Calculated properties

orthorhombic Sr₂GdO₄(100) surface (Pbam), 15.3 Å slab; r²SCAN; magnetic moment: 0.9 μB/atom